{"formula": "chalcopyrite silver aluminum ditelluride", "xc": "HSE06+D3", "net magnetization [μB/atom]": 0.00}
{"formula": "ZnInAsTe", "sg": "#160", "xc": "r2SCAN+rVV10", "mean atomic volume [Å³/atom]": 28.2}